melt-quenched amorphous InGaZnO4 (quench rate 3 K/ps), H atom (of a hydroxyl; nearest O at 0.967 and 2.33 Å; its O has Ga at 1.91 Å (which has 5 O), In at 2.31 Å (3 O)) at interstitial H (charge -1; as a hydroxyl; nearest metals Ga at 2.4 Å, In at 2.6 Å, Ga at 2.7 Å, Ga at 2.9 Å and Zn at 3.1 Å) by HSE06 on r²SCAN geometries (remark: such values missed their lab check, which had only other elements; a learned potential made the glass; metals trap two of the electrons, and in HSE06 such forms are almost never as stable as charge +1) -> quadrupole coupling C_Q of ²H 0.300 MHz, field-gradient asymmetry η 0.07